Simulation summary

Compound  Symmetry  System  Functional  Result  lab value
Nb2TiGeC4  P3m1  on the lattice of Nb2TiSiC4  DFT (PBEsol)  electronic density of states near the Fermi level (within about 0.2 eV) 0.419 states/eV per atom  -
rock-salt GaP  Fm-3m, no. 225  -  GAM  electronic density of states near the Fermi level (within about 0.2 eV) 0.556 states/eV per atom; ⟨vF⟩ 7.131 10⁵ m/s; VRH shear modulus G 31.61 GPa; Hill Young's modulus EH 82.74 GPa; elastic stiffness constant C11 124.5 GPa; elastic stiffness constant C12 45.94 GPa  GaP (F-43m): shear modulus 56.5 GPa, Young's modulus 140 GPa
tetragonal As₂La₂O₂TiZn  P-4m2, no. 115  +1.5% uniaxial strain parallel to [100]  DFT (r2SCAN)  electronic density of states near the Fermi level (within about 0.2 eV) 0.489 states/eV per atom; strain energy per atom 1.775 meV/atom; uniaxial normal stress (compression negative) 1.930 GPa  -
tetragonal Ba₅In  P4/mmm, no. 123  -  v2-sregTM  electronic density of states near the Fermi level (within about 0.2 eV) 1.558 states/eV per atom  -